Simulation summary

| crystal | space group | experiment | theory | remark | formation energy [eV/atom] |
|---|---|---|---|---|---|
| CN | Pnnm | - | r2SCAN+D3(BJ) | - | 0.31 |
| Rb2H2S | C2/c | - | r2SCAN+D3(BJ) | doubtful: it includes the strain energy of another functional's geometry | -0.80 |
| copper germanium telluride | Imm2, #44 | Cu2GeTe3 (phase not stated): formation enthalpy = -92 kJ/mol (298 K, EMF) | TPSS | doubtful: it includes the strain energy of another functional's geometry | -0.02 |
| Mg3Te2Se | Immm | - | DFT (LDA) | - | -0.92 |
| NbIr5Al4 | P4/mmm | - | DFT (PBEsol) | - | -0.88 |
| Ag₂Zr₃Hf | P4mm, #99 | - | r2SCAN+D3(BJ)-ATM | - | -0.10 |
| PtHf₂SSe₅ | P3m1, #156 | - | DFT (r2SCAN) | doubtful: it includes the strain energy of another functional's geometry | -1.23 |
| RhIrW₂ | P4/mmm, #123 | - | revTPSS | - | -0.23 |
| SnAgPd₂ | Fm3̄m, #225 | - | SevenNet-0 (machine-learned potential) | - | -0.39 |
| Ca3ZnN2O | P4/mmm | - | DFT (r2SCAN) | - | -1.55 |
| HgCd₃SeS₂Te | Cm, #8 | - | hybrid DFT (HSE06) | - | -0.60 |
| SbNSe | P21/c | - | HSE06+D3(BJ) | doubtful: the cell isn't fully relaxed | -0.03 |